We ran harmonic transition-state theory on r2SCAN+rVV10//rev-vdW-DF2 on the surface reaction CH2CHCH2O(ads) + O(ads) → CH2CHCHO(ads) + OH(ads) on Ru(0001) (remark: the same calculation in rev-vdW-DF2 missed its lab check on barriers) and found that its log₁₀(k_1/s⁻¹), forward step, per site with θ = 1 for each adsorbed reactant, T = 200 °C is -3.4, its log₁₀(k_1/s⁻¹), forward step, per site with θ = 1 for each adsorbed reactant, T = 300 °C is -0.4, its log₁₀(k_1/s⁻¹), forward step, per site with θ = 1 for each adsorbed reactant, T = 400 °C is 1.7 and its log10 of the site-normalized backward rate constant in s⁻¹ at unit coverages, 300 °C is 1.0. We ran harmonic transition-state theory on optB88-vdW//rev-vdW-DF2 on the reaction CH2NH* → CHNH* + H* on Si-terminated Mo5Si3(110) (remark: the same calculation in rev-vdW-DF2 missed its lab check on barriers) and found that its base-10 logarithm of the forward reaction rate constant in s⁻¹ at 200 °C is 1.8, its base-10 logarithm of the forward reaction rate constant in s⁻¹ at 300 °C is 3.8, its base-10 logarithm of the forward reaction rate constant in s⁻¹ at 400 °C is 5.3, its log10 of the site-normalized backward rate constant in s⁻¹ at unit coverages, 300 °C is 4.7 and its log10 of the fraction of gas-phase collisions with the surface that lead to reaction at 300 °C is 0.0. When *MoOCl → *MoO + *Cl over Mo(111) is calculated with harmonic transition-state theory on RPBE//rev-vdW-DF2, the base-10 logarithm of the forward reaction rate constant in s⁻¹ at 200 °C is 9.7, the base-10 logarithm of the forward reaction rate constant in s⁻¹ at 300 °C is 10.2, the base-10 logarithm of the forward reaction rate constant in s⁻¹ at 400 °C is 10.6 and the log10 of the site-normalized backward rate constant in s⁻¹ at unit coverages, 300 °C is 9.5. We ran harmonic transition-state theory on RPBE//rev-vdW-DF2 on the dissociation of adsorbed Ni(CH2CHCH2)2 into adsorbed Ni(CH2CHCH2)(CH2CHCH) and H on the Al/Ni-terminated NiAl(110) surface (remark: the reactant is unbound in this method, so this means little) and found that its base-10 logarithm of the forward reaction rate constant in s⁻¹ at 200 °C is 6.3, its base-10 logarithm of the forward reaction rate constant in s⁻¹ at 300 °C is 7.5 and its base-10 logarithm of the forward reaction rate constant in s⁻¹ at 400 °C is 8.4. We ran harmonic transition-state theory on RPBE//rev-vdW-DF2 on the surface reaction Al(C2H5)3Cl(ads) + TaCl4(ads) → Al(C2H5)2Cl(ads) + Ta(C2H5)Cl4(ads) on Al-terminated Al3Ta(110) (remark: the program warned about an electronic state; the surface itself rearranges) and found that its log₁₀(k_1/s⁻¹), forward step, per site with θ = 1 for each adsorbed reactant, T = 200 °C is -10.1, its log₁₀(k_1/s⁻¹), forward step, per site with θ = 1 for each adsorbed reactant, T = 300 °C is -6.4 and its log₁₀(k_1/s⁻¹), forward step, per site with θ = 1 for each adsorbed reactant, T = 400 °C is -3.8. When the surface reaction CNH_ads → NH_ads + C_ads at the Al/Rh-terminated (110) surface of RhAl is calculated with harmonic transition-state theory on optB88-vdW//rev-vdW-DF2 (remark: the same calculation in rev-vdW-DF2 missed its lab check on barriers), the base-10 logarithm of the forward reaction rate constant in s⁻¹ at 200 °C is -9.2, the base-10 logarithm of the forward reaction rate constant in s⁻¹ at 300 °C is -5.8, the base-10 logarithm of the forward reaction rate constant in s⁻¹ at 400 °C is -3.3 and the log10 of the site-normalized backward rate constant in s⁻¹ at unit coverages, 300 °C is 1.8. We ran harmonic transition-state theory on rev-vdW-DF2 on the elementary step Hf(NH)Cl4* → HfCl4* + NH* on HfN(100) with mixed Hf/N termination (remark: this method missed its lab check on barriers; the program warned about an electronic state; the barrier may be too low, as DFT didn't follow the whole path) and found that its base-10 logarithm of the forward reaction rate constant in s⁻¹ at 200 °C is -8.8, its base-10 logarithm of the forward reaction rate constant in s⁻¹ at 300 °C is -5.1, its base-10 logarithm of the forward reaction rate constant in s⁻¹ at 400 °C is -2.5 and its log10 of the site-normalized backward rate constant in s⁻¹ at unit coverages, 300 °C is 3.8. We ran harmonic transition-state theory on rev-vdW-DF2 on the surface reaction IrCl(CO)3(ads) + B(ads) → Ir(CO)3(ads) + BCl(ads) on Ir(111) (remark: this method missed its lab check on barriers) and found that its log₁₀(k_1/s⁻¹), forward step, per site with θ = 1 for each adsorbed reactant, T = 200 °C is 6.7, its log₁₀(k_1/s⁻¹), forward step, per site with θ = 1 for each adsorbed reactant, T = 300 °C is 7.7, its log₁₀(k_1/s⁻¹), forward step, per site with θ = 1 for each adsorbed reactant, T = 400 °C is 8.4 and its log10 of the site-normalized backward rate constant in s⁻¹ at unit coverages, 300 °C is -0.3. When the transfer of one hydrogen atom from adsorbed HCN to the Mo/N-terminated β-Mo2N(001) surface to leave adsorbed CN is calculated with harmonic transition-state theory on RPBE//rev-vdW-DF2, the base-10 logarithm of the forward reaction rate constant in s⁻¹ at 200 °C is 10.8, the base-10 logarithm of the forward reaction rate constant in s⁻¹ at 300 °C is 11.2, the base-10 logarithm of the forward reaction rate constant in s⁻¹ at 400 °C is 11.5, the log10 of the site-normalized backward rate constant in s⁻¹ at unit coverages, 300 °C is 8.5 and the log10 of the fraction of gas-phase collisions with the surface that lead to reaction at 300 °C is 0.0. We ran harmonic transition-state theory on rev-vdW-DF2 on the surface reaction TiF4(ads) + AlCl2(ads) → AlCl2F(ads) + TiF3(ads) on Al-terminated Al3Ti(110) (remark: this method missed its lab check on barriers) and found that its log₁₀(k_1/s⁻¹), forward step, per site with θ = 1 for each adsorbed reactant, T = 200 °C is 6.5, its log₁₀(k_1/s⁻¹), forward step, per site with θ = 1 for each adsorbed reactant, T = 300 °C is 7.6, its log₁₀(k_1/s⁻¹), forward step, per site with θ = 1 for each adsorbed reactant, T = 400 °C is 8.4 and its log10 of the site-normalized backward rate constant in s⁻¹ at unit coverages, 300 °C is 11.1. We ran harmonic transition-state theory on r2SCAN+rVV10//rev-vdW-DF2 on the reaction O2* → 2 O* on Co/Si-terminated CoSi(100) (remark: the same calculation in rev-vdW-DF2 missed its lab check on barriers; it probably has a faster way to split; the slab's lower magnetic state isn't used) and found that its base-10 logarithm of the forward reaction rate constant in s⁻¹ at 200 °C is 10.9, its base-10 logarithm of the forward reaction rate constant in s⁻¹ at 300 °C is 11.3, its base-10 logarithm of the forward reaction rate constant in s⁻¹ at 400 °C is 11.6, its log10 of the site-normalized backward rate constant in s⁻¹ at unit coverages, 300 °C is -19.7 and its log10 of the fraction of gas-phase collisions with the surface that lead to reaction at 300 °C is 0.0. We ran harmonic transition-state theory on rev-vdW-DF2 on the reaction Al(Me-amd)* → Al* + Me-amd* on Al-terminated RuAl(100) (Me-amd: N,N'-dimethylacetamidinate) (remark: this method missed its lab check on barriers) and found that its base-10 logarithm of the forward reaction rate constant in s⁻¹ at 200 °C is 11.3, its base-10 logarithm of the forward reaction rate constant in s⁻¹ at 300 °C is 11.8, its base-10 logarithm of the forward reaction rate constant in s⁻¹ at 400 °C is 12.1 and its log10 of the site-normalized backward rate constant in s⁻¹ at unit coverages, 300 °C is 9.5. When the reaction cyclo[CH(SiI3)CHCHCHCH]* → cyclo[CH(SiI2)CHCHCHCH]* + I* on Si-terminated NbSi2(10-12) is calculated with harmonic transition-state theory on r2SCAN+rVV10//rev-vdW-DF2 (remark: the same calculation in rev-vdW-DF2 missed its lab check on barriers; the surface itself rearranges; the barrier may be too low, as DFT didn't follow the whole path), the base-10 logarithm of the forward reaction rate constant in s⁻¹ at 200 °C is 5.2, the base-10 logarithm of the forward reaction rate constant in s⁻¹ at 300 °C is 6.6, the base-10 logarithm of the forward reaction rate constant in s⁻¹ at 400 °C is 7.6 and the log10 of the fraction of gas-phase collisions with the surface that lead to reaction at 300 °C is 0.0. When the reaction Ti(N(CH3)2)2(NH)* → Ti(N(CH3)2)(NH)* + N(CH3)2* on N/Ti-terminated TiN(100) is calculated with harmonic transition-state theory on r2SCAN+rVV10//rev-vdW-DF2 (remark: the same calculation in rev-vdW-DF2 missed its lab check on barriers), the base-10 logarithm of the forward reaction rate constant in s⁻¹ at 200 °C is -7.1, the base-10 logarithm of the forward reaction rate constant in s⁻¹ at 300 °C is -3.6, the base-10 logarithm of the forward reaction rate constant in s⁻¹ at 400 °C is -1.2 and the log10 of the site-normalized backward rate constant in s⁻¹ at unit coverages, 300 °C is 6.1. When surface decomposition of SiCl2F2* to SiCl2F* + F* on the Si termination of TiSi2(111) in the C54 phase is calculated with harmonic transition-state theory on optB88-vdW//rev-vdW-DF2 (remark: the same calculation in rev-vdW-DF2 missed its lab check on barriers; DFT didn't follow the whole path), the base-10 logarithm of the forward reaction rate constant in s⁻¹ at 200 °C is 4.7, the base-10 logarithm of the forward reaction rate constant in s⁻¹ at 300 °C is 5.9, the base-10 logarithm of the forward reaction rate constant in s⁻¹ at 400 °C is 6.8, the log10 of the site-normalized backward rate constant in s⁻¹ at unit coverages, 300 °C is 3.7 and the log10 of the fraction of gas-phase collisions with the surface that lead to reaction at 300 °C is -6.9. We ran harmonic transition-state theory on rev-vdW-DF2 on the reaction CH2CH* → CH2C* + H* on Si-terminated ZrSi2(021) (axes c < a < b) (remark: this method missed its lab check on barriers) and found that its base-10 logarithm of the forward reaction rate constant in s⁻¹ at 200 °C is 5.1, its base-10 logarithm of the forward reaction rate constant in s⁻¹ at 300 °C is 6.5, its base-10 logarithm of the forward reaction rate constant in s⁻¹ at 400 °C is 7.4 and its log10 of the site-normalized backward rate constant in s⁻¹ at unit coverages, 300 °C is 7.9. We ran harmonic transition-state theory on rev-vdW-DF2 on the reaction Ta(HN(CH3)2)(N(CH3)2)2N* → Ta(N(CH3)2)2N* + HN(CH3)2* on N-terminated ε-TaN(10-11) (remark: this method missed its lab check on barriers) and found that its base-10 logarithm of the forward reaction rate constant in s⁻¹ at 200 °C is 6.3, its base-10 logarithm of the forward reaction rate constant in s⁻¹ at 300 °C is 7.8, its base-10 logarithm of the forward reaction rate constant in s⁻¹ at 400 °C is 8.8 and its log10 of the site-normalized backward rate constant in s⁻¹ at unit coverages, 300 °C is -3.3. When RhH(PF3)4(a) → RhH(PF3)3(a) + PF3(a) on the rhodium (111) surface is calculated with harmonic transition-state theory on optB88-vdW//rev-vdW-DF2 (remark: the same calculation in rev-vdW-DF2 missed its lab check on barriers; an adsorbed state has a lower form, perhaps behind a barrier; no saddle was found on the path), the base-10 logarithm of the forward reaction rate constant in s⁻¹ at 200 °C is 13.0, the base-10 logarithm of the forward reaction rate constant in s⁻¹ at 300 °C is 13.1 and the base-10 logarithm of the forward reaction rate constant in s⁻¹ at 400 °C is 13.1. We ran harmonic transition-state theory on optB88-vdW//rev-vdW-DF2 on the dissociation of adsorbed AlH2Br into adsorbed AlHBr and H on the Al/Sc-terminated Al3Sc(111) surface (remark: the same calculation in rev-vdW-DF2 missed its lab check on barriers) and found that its base-10 logarithm of the forward reaction rate constant in s⁻¹ at 200 °C is 12.9, its base-10 logarithm of the forward reaction rate constant in s⁻¹ at 300 °C is 12.9, its base-10 logarithm of the forward reaction rate constant in s⁻¹ at 400 °C is 12.9, its log10 of the site-normalized backward rate constant in s⁻¹ at unit coverages, 300 °C is 9.2 and its log10 of the fraction of gas-phase collisions with the surface that lead to reaction at 300 °C is 0.0. We ran harmonic transition-state theory on r2SCAN+rVV10//rev-vdW-DF2 on *CHC(O)CF2O → *CHC(O)CFO + *F over Cu(111) (remark: the same calculation in rev-vdW-DF2 missed its lab check on barriers) and found that its base-10 logarithm of the forward reaction rate constant in s⁻¹ at 200 °C is 11.0, its base-10 logarithm of the forward reaction rate constant in s⁻¹ at 300 °C is 11.3, its base-10 logarithm of the forward reaction rate constant in s⁻¹ at 400 °C is 11.5 and its log10 of the site-normalized backward rate constant in s⁻¹ at unit coverages, 300 °C is 6.2. We ran harmonic transition-state theory on rev-vdW-DF2 on the reaction AlH(N(CH3)2)2* → AlH(N(CH3)2)* + N(CH3)2* on Al-terminated γ-TiAl(110) (remark: this method missed its lab check on barriers) and found that its base-10 logarithm of the forward reaction rate constant in s⁻¹ at 200 °C is 3.8, its base-10 logarithm of the forward reaction rate constant in s⁻¹ at 300 °C is 5.6, its base-10 logarithm of the forward reaction rate constant in s⁻¹ at 400 °C is 6.8, its log10 of the site-normalized backward rate constant in s⁻¹ at unit coverages, 300 °C is 7.4 and its log10 of the fraction of gas-phase collisions with the surface that lead to reaction at 300 °C is 0.0. When the dissociation of adsorbed C2H5 into adsorbed CH3CH and H on the Al/Ir-terminated IrAl(110) surface is calculated with harmonic transition-state theory on rev-vdW-DF2 (remark: this method missed its lab check on barriers), the base-10 logarithm of the forward reaction rate constant in s⁻¹ at 200 °C is 9.0, the base-10 logarithm of the forward reaction rate constant in s⁻¹ at 300 °C is 9.6, the base-10 logarithm of the forward reaction rate constant in s⁻¹ at 400 °C is 10.1 and the log10 of the site-normalized backward rate constant in s⁻¹ at unit coverages, 300 °C is 7.7. When CH2N* ⟶ CH2* + N* at the Si-terminated (011) facet of RhSi (MnP structure type, lattice constants b < a < c) is calculated with harmonic transition-state theory on RPBE//rev-vdW-DF2, the base-10 logarithm of the forward reaction rate constant in s⁻¹ at 200 °C is -11.4, the base-10 logarithm of the forward reaction rate constant in s⁻¹ at 300 °C is -7.3, the base-10 logarithm of the forward reaction rate constant in s⁻¹ at 400 °C is -4.5 and the log10 of the site-normalized backward rate constant in s⁻¹ at unit coverages, 300 °C is 3.5. When the reaction Co(acac)2* + O* → Co(CH3C(O)CHC(CH2)O)(acac)* + OH* on Co(0001) (acac: acetylacetonate) is calculated with harmonic transition-state theory on r2SCAN+rVV10//rev-vdW-DF2 (remark: the same calculation in rev-vdW-DF2 missed its lab check on barriers; its magnetic state may differ from rev-vdW-DF2's; the barrier may be too low, as DFT didn't follow the whole path), the log₁₀(k_1/s⁻¹), forward step, per site with θ = 1 for each adsorbed reactant, T = 200 °C is 7.3, the log₁₀(k_1/s⁻¹), forward step, per site with θ = 1 for each adsorbed reactant, T = 300 °C is 8.2, the log₁₀(k_1/s⁻¹), forward step, per site with θ = 1 for each adsorbed reactant, T = 400 °C is 8.9 and the log10 of the site-normalized backward rate constant in s⁻¹ at unit coverages, 300 °C is 5.9.